{"compound": "OH-terminated amorphous Al2O3 (7.2 OH nm⁻²)", "system": "reaction SiMe3Cl → SiC3H9* + Cl* (SiMe3Cl = chlorotrimethylsilane), 1.11 nm² supercell, gas pressure 10 Pa", "method": "transition-state theory on r2SCAN+rVV10", "remark": "this method missed its lab check on sticking probabilities; one patch of a glass that a learned potential made; the product can fall back, so it assumes a further step that takes 1 s; the slab has a lower form; with estimated vibrations", "log10 of the net turnover frequency in s⁻¹ at 150 °C, neglecting competing reactions": -4.2, "log10 of the net turnover frequency in s⁻¹ at 250 °C, neglecting competing reactions": -6.1, "log10 of the net turnover frequency in s⁻¹ at 350 °C, neglecting competing reactions": -7.5, "log10 of the net turnover frequency in s⁻¹ at 450 °C, neglecting competing reactions": -8.4}
{"compound": "pair of neutral S atoms in vacuum", "system": "lowest electronic state found, head-on collision, vs. center-of-mass energy", "method": "scalar-relativistic Hartree-Fock", "remark": "not checked against measurements", "minimum internuclear distance at a collision energy of 1000 eV [Å]": 0.4296, "minimum internuclear distance at a collision energy of 3000 eV [Å]": 0.264}
{"compound": "Σ17 (530)[001] symmetric tilt grain boundary in CsCl-type RuAl", "method": "PBEsol + Landauer transport", "remark": "the same calculation in r2SCAN missed its lab check on pure metals' clean boundaries", "resistance–area product (RA) [fΩ m²]": 1.31, "mean probability of electron backscattering at the interface [%]": 63.9, "Landauer–Büttiker conductance per unit area [×10¹⁵ S/m²]": 0.4872}
{"compound": "metal–ferroelectric–metal stack (P4mm BaTiO3 (001) film, RuO2 (110) electrodes with O termination, short-circuited)", "system": "11 cation planes thick, ending in BaO, rutile RuO2 strained to fit the film, single domain, planes counted from the interface that the polarization points away from", "method": "r2SCAN+rVV10", "remark": "not checked against measurements; an interface reacted", "local cation–anion polar displacement normal to the interface at cation plane 1 [Å]": 0.50, "local cation–anion polar displacement normal to the interface at cation plane 2 [Å]": 0.18, "local cation–anion polar displacement normal to the interface at cation plane 3 [Å]": 0.05, "local cation–anion polar displacement normal to the interface at cation plane 4 [Å]": 0.10, "local cation–anion polar displacement normal to the interface at cation plane 5 [Å]": 0.08, "local cation–anion polar displacement normal to the interface at cation plane 6 [Å]": 0.09}